First-principles data

Calculations on wz-Al₀.₈₃Sc₀.₁₇N with a cation-site In concentration of 12.5% (no applied stress, one SQS realization with cell contents Al₃₄Sc₈In₆N₄₈, uniformly poled (one domain)) with r2SCAN meta-GGA (remark: the same calculation in r2SCAN+rVV10 missed its lab check) yield a piezoelectric tensor component d33 of 9.4 pm/V, a piezoelectric tensor component d31 of -3.8 pm/V, a piezoelectric tensor component d15 of -3.2 pm/V and an effective piezoelectric coefficient d33,f of a clamped film along c of 6.16 pm/V.
With DFT-LDA, we obtain for wz-GaN with a cation-site Gd concentration of 25% (no applied stress, one SQS realization with cell contents Ga₃₆Gd₁₂N₄₈, uniformly poled (one domain)) (remark: the same calculation in r2SCAN+rVV10 missed its lab check) a piezoelectric tensor component d33 of 10.6 pm/V, a piezoelectric tensor component d31 of -5.0 pm/V, a piezoelectric tensor component d15 of -5.5 pm/V and an effective piezoelectric coefficient d33,f of a clamped film along c of 6.01 pm/V.
With r²SCAN+rVV10, we obtain for Pca21-phase HfO₂ doped with 3.12% Y and 3.12% Gd (cation-site basis) and containing 1.56% compensating O vacancies (O-site basis) (at zero stress, single quasirandom Hf₃₀YGdO₆₃ supercell without domain walls, tensor axes: 1 long axis, 3 along P (P = 0 in fluorite)) (remark: not checked against measurements) a piezoelectric tensor component d33 of -2.3 pm/V, a piezoelectric tensor component d31 of -2.1 pm/V, a piezoelectric tensor component d32 of -2.1 pm/V, a piezoelectric tensor component d15 of -2.3 pm/V, a piezoelectric tensor component d24 of 6.4 pm/V and an effective piezoelectric coefficient d33,f of a clamped film along c of -3.64 pm/V.
Calculations on Ti-substituted wurtzite Al₀.₇₅Sc₀.₂₅N (cation-site fraction 18.8%) with compensating cation vacancies (cation-site fraction 6.25%) (no applied stress, one SQS realization with cell contents Al₂₄Sc₁₂Ti₉N₄₈, uniformly poled (one domain)) with HSE06 hybrid DFT (remark: the same calculation in r2SCAN+rVV10 missed its lab check) yield a piezoelectric tensor component d33 of 70.9 pm/V, a piezoelectric tensor component d31 of -22.2 pm/V, a piezoelectric tensor component d15 of -0.8 pm/V and an effective piezoelectric coefficient d33,f of a clamped film along c of 27.11 pm/V.
With r²SCAN+rVV10, we obtain for wurtzite Zn0.67Mg0.33O with Zr on 2.08% of the cation sites and compensating vacancies on 2.08% of the cation sites (stress-free, one quasi-random Zn30Mg16ZrO48 cell, single domain) (remark: this method missed its lab check) a piezoelectric tensor component d33 of 36.6 pm/V, a piezoelectric tensor component d31 of -14.0 pm/V, a piezoelectric tensor component d15 of -9.6 pm/V and an effective piezoelectric coefficient d33,f of a clamped film along c of 14.55 pm/V.
Calculations on polar Pca2₁ Hf₀.₅Zr₀.₅O₂ with cation-site fractions of 12.5% Y and 12.5% Ta (at zero stress, single quasirandom Hf₁₂Zr₁₂Y₄Ta₄O₆₄ supercell without domain walls, tensor axes: 1 long axis, 3 along P (P = 0 in fluorite)) with r²SCAN+rVV10 (remark: not checked against measurements) yield a piezoelectric tensor component d33 of -2.8 pm/V, a piezoelectric tensor component d31 of -3.7 pm/V, a piezoelectric tensor component d32 of -2.2 pm/V, a piezoelectric tensor component d15 of -3.2 pm/V, a piezoelectric tensor component d24 of 8.1 pm/V and an effective piezoelectric coefficient d33,f of a clamped film along c of -4.62 pm/V.
With DFT-LDA, we obtain for Pca21-phase Hf₀.₅Zr₀.₅O₂ doped with 3.12% Gd and 3.12% Ga (cation-site basis) and containing 1.56% compensating O vacancies (O-site basis) (at zero stress, single quasirandom Hf₁₅Zr₁₅GdGaO₆₃ supercell without domain walls, tensor axes: 1 long axis, 3 along P (P = 0 in fluorite)) (remark: not checked against measurements) a piezoelectric tensor component d33 of -2.5 pm/V, a piezoelectric tensor component d31 of 0.9 pm/V, a piezoelectric tensor component d32 of -2.9 pm/V, a piezoelectric tensor component d15 of 0.2 pm/V, a piezoelectric tensor component d24 of 12.4 pm/V and an effective piezoelectric coefficient d33,f of a clamped film along c of -3.26 pm/V.
With HSE06 hybrid DFT, we obtain for beryllium- and hafnium-codoped wurtzite AlN, with 16.7% and 16.7% of cation sites occupied, respectively (no applied stress, one SQS realization with cell contents Al₃₂Be₈Hf₈N₄₈, uniformly poled (one domain)) (remark: the same calculation in r2SCAN+rVV10 missed its lab check) a piezoelectric tensor component d33 of 14.9 pm/V, a piezoelectric tensor component d31 of -5.4 pm/V, a piezoelectric tensor component d15 of -0.9 pm/V and an effective piezoelectric coefficient d33,f of a clamped film along c of 9.51 pm/V.
With r2SCAN meta-GGA, we obtain for wz-AlN alloyed with P at an anion fraction of 8.33% (no applied stress or strain, Al₄₈P₄N₄₄ cell, mono-domain) (remark: the same calculation in r2SCAN+rVV10 missed its lab check) a piezoelectric tensor component d33 of 5.2 pm/V, a piezoelectric tensor component d31 of -2.0 pm/V, a piezoelectric tensor component d15 of -2.4 pm/V and an effective piezoelectric coefficient d33,f of a clamped film along c of 4.18 pm/V.
With r²SCAN+rVV10, we obtain for w-AlN:Sc with Sc at 25% of cation sites, filling adjacent (0001) cation layers successively (no applied stress or strain, Al₃₆Sc₁₂N₄₈ cell, mono-domain) a piezoelectric tensor component d33 of 6.6 pm/V, a piezoelectric tensor component d31 of -2.8 pm/V, a piezoelectric tensor component d15 of -6.8 pm/V and an effective piezoelectric coefficient d33,f of a clamped film along c of 4.50 pm/V.
Calculations on wz-AlN with a cation-site Lu concentration of 41.7% (no applied stress, one SQS realization with cell contents Al₂₈Lu₂₀N₄₈, uniformly poled (one domain)) with r2SCAN meta-GGA (remark: the same calculation in r2SCAN+rVV10 missed its lab check) yield a piezoelectric tensor component d33 of 22.6 pm/V, a piezoelectric tensor component d31 of -9.1 pm/V, a piezoelectric tensor component d15 of -3.2 pm/V and an effective piezoelectric coefficient d33,f of a clamped film along c of 11.08 pm/V.
Calculations on zinc- and vanadium-codoped wurtzite AlN, with 4.17% and 2.08% of cation sites occupied, respectively (no applied stress, one SQS realization with cell contents Al₄₅Zn₂VN₄₈, uniformly poled (one domain)) with HSE06 hybrid DFT (remark: the same calculation in r2SCAN+rVV10 missed its lab check) yield a piezoelectric tensor component d33 of 5.5 pm/V, a piezoelectric tensor component d31 of -2.2 pm/V, a piezoelectric tensor component d15 of -2.5 pm/V and an effective piezoelectric coefficient d33,f of a clamped film along c of 4.12 pm/V.